First-principles data

crystal	space group	functional	incompressibility [GPa]
La₄SbAs₂Te	P2/m	HSE	64
Sc4Pd3In	R-3m	r²SCAN	107
CdGa₂O₄ (cadmium gallate)	P4̄2m	HSE	101
TiSnS₂Se₂	P3̄m1	r2SCAN+rVV10	36
Ta₂Nb₂TiN₅ (tantalum niobium titanium nitride)	P6̄m2	PET-OMat-S (machine-learned potential)	310
Sr₂LuAsO₆	C2/m	GGA-PBEsol	160
La₄Zn₂In intermetallic	R3̄m	r²SCAN	38
Ti₃Ni₂Al intermetallic	P4/mmm	HSE	141
Ca₂Pt₂Zn intermetallic	Immm	PET-OMat-S (machine-learned potential)	78
NiPt₂Cu₃ intermetallic	Pmmm	GGA-PBEsol	214
WCo4Al5	P4/mmm	r²SCAN	192
WTiV₂O₈ (tungsten titanium vanadium oxide)	Cm	PET-OMat-S (machine-learned potential)	156